DFT results

Calculations on rhombohedral ScAlO$_{3}$ (No. 161) (+1% [1-100] uniaxial strain) with MACE-MPA-0+D3(BJ) (machine-learned potential) yield an energy relative to the unstrained cell of 0.844 meV/atom and a uniaxial stress, positive in tension of 2.803 GPa. With GFN1-xTB (tight binding), we obtain for orthorhombic Si$_{3}$GeSn$_{2}$ (No. 44) (-1.5% [010] uniaxial strain) an energy relative to the unstrained cell of 1.385 meV/atom and a uniaxial stress, positive in tension of -1.129 GPa. With PET-OMat-S (machine-learned potential), we obtain for monoclinic GeSi$_{2}$N$_{4}$ (No. 6) (-1% biaxial strain parallel to (100)) an energy relative to the unstrained cell of 2.921 meV/atom and a mean in-plane stress, positive in tension of -4.168 GPa. Calculations on α-LiAlO$_{2}$ (No. 166) (ε$_{biax}$ = +2.4% in the (0001) plane, all other strains zero) with rSCAN yield an energy relative to the unstrained cell of 13.89 meV/atom and a mean in-plane stress, positive in tension of 11.82 GPa. With Tersoff (force field), we obtain for SiO2 (P6222) (+2% uniaxial strain along [0001]) an energy relative to the unstrained cell of 1.317 meV/atom and a uniaxial stress, positive in tension of 1.500 GPa. Calculations on orthorhombic Fe$_{3}$CoPdNi (No. 38) (-0.75% [001] uniaxial strain) with MACE-MPA-0 (machine-learned potential) yield an energy relative to the unstrained cell of 0.163 meV/atom and a uniaxial stress, positive in tension of -0.562 GPa. Calculations on hexagonal WS$_{2}$ (No. 194) (+4.5% biaxial strain parallel to (0001)) with SevenNet-0+D3(BJ) (machine-learned potential) yield an energy relative to the unstrained cell of 57.17 meV/atom and a mean in-plane stress, positive in tension of 10.83 GPa. With PBE, we obtain for kesterite Cu$_{2}$HgSnSe$_{4}$ (ε$_{biax}$ = +2% in the (001) plane, all other strains zero) an energy relative to the unstrained cell of 6.453 meV/atom and a mean in-plane stress, positive in tension of 2.027 GPa. With PET-OMAD-S (machine-learned potential), we obtain for Nb4TaN5 (P-6m2) (+2% uniaxial strain along [0001], other dimensions held) an energy relative to the unstrained cell of 9.122 meV/atom and a uniaxial stress, positive in tension of 13.31 GPa. With PBEsol, we obtain for HfSn3O8 (C222) (-2.25% biaxial strain in the (001) plane) an energy relative to the unstrained cell of 7.981 meV/atom and a mean in-plane stress, positive in tension of -3.978 GPa. With MACE-MPA-0+D3(BJ) (machine-learned potential), we obtain for a sheet of PtO2 (+1.6% biaxial strain in its plane) an energy relative to the unstrained cell of 7.561 meV/atom and a mean in-plane stress, positive in tension of 2.502 N/m. Calculations on MnZnSe2 (P3m1) (-2.4% biaxial strain in the (11-20) plane) with MACE-MPA-0 (machine-learned potential) yield an energy relative to the unstrained cell of 6.025 meV/atom and a mean in-plane stress, positive in tension of -1.566 GPa. With PET-OMAD-S (machine-learned potential), we obtain for monoclinic ordered Cd$_{0.75}$Zn$_{0.25}$Te (No. 8) (ε$_{biax}$ = +3% in the (001) plane, all other strains zero) an energy relative to the unstrained cell of 15.74 meV/atom and a mean in-plane stress, positive in tension of 2.427 GPa. With PBE, we obtain for SrPbTi2O6 (I-42m) (+0.75% biaxial strain in the (110) plane) an energy relative to the unstrained cell of 1.199 meV/atom and a mean in-plane stress, positive in tension of 2.312 GPa. With PBEsol, we obtain for RbCuTe (P4/nmm) (+1% biaxial strain in the (001) plane) an energy relative to the unstrained cell of 0.764 meV/atom and a mean in-plane stress, positive in tension of 0.459 GPa. With SevenNet-0 (machine-learned potential), we obtain for trigonal CdSiCS (No. 156) (-1.5% [0001] uniaxial strain, lateral dimensions fixed) an energy relative to the unstrained cell of 3.380 meV/atom and a uniaxial stress, positive in tension of -4.601 GPa. Calculations on orthorhombic BaAg$_{2}$SnS$_{4}$ (No. 23) (-0.5% biaxial strain parallel to (001)) with SevenNet-l3i5 (machine-learned potential) yield an energy relative to the unstrained cell of 0.233 meV/atom and a mean in-plane stress, positive in tension of -0.278 GPa. Calculations on rhombohedral ordered Hf$_{0.2}$Zr$_{0.8}$N (No. 166) (+1.5% [0001] uniaxial strain) with PET-MAD-S 1.6 (machine-learned potential) yield an energy relative to the unstrained cell of 2.081 meV/atom and a uniaxial stress, positive in tension of 3.755 GPa. Calculations on orthorhombic WV2CN2 (No. 38) (+4.5% biaxial strain in the (001) plane, other dimensions held) with PET-OMat-S (machine-learned potential) yield an energy relative to the unstrained cell of 94.33 meV/atom and a mean in-plane stress, positive in tension of 32.61 GPa. With SevenNet-l3i5 (machine-learned potential), we obtain for In2GaAl3As6 (Cm) (+2% biaxial strain in the (010) plane, other dimensions held) an energy relative to the unstrained cell of 8.433 meV/atom and a mean in-plane stress, positive in tension of 2.540 GPa. Calculations on tetragonal ordered Ga$_{0.75}$Al$_{0.25}$As (No. 121) (+3% [100] uniaxial strain) with MACE-MPA-0 (machine-learned potential) yield an energy relative to the unstrained cell of 3.443 meV/atom and a uniaxial stress, positive in tension of 1.565 GPa. Calculations on monoclinic Ga$_{2}$Al$_{2}$SiO$_{8}$ (No. 8) (ε$_{biax}$ = +1.5% in the (001) plane, all other strains zero) with MACE-MPA-0+D3(BJ) (machine-learned potential) yield an energy relative to the unstrained cell of 5.952 meV/atom and a mean in-plane stress, positive in tension of 6.091 GPa. Calculations on Cd4SSeTe2 (R3m) (+4.5% biaxial strain in the (0001) plane) with PBE yield an energy relative to the unstrained cell of 25.90 meV/atom and a mean in-plane stress, positive in tension of 2.858 GPa. With PBE, we obtain for orthorhombic Ba$_{3}$HfZr$_{2}$O$_{9}$ (No. 65) (-1% biaxial strain parallel to (001)) an energy relative to the unstrained cell of 3.475 meV/atom and a mean in-plane stress, positive in tension of -3.530 GPa.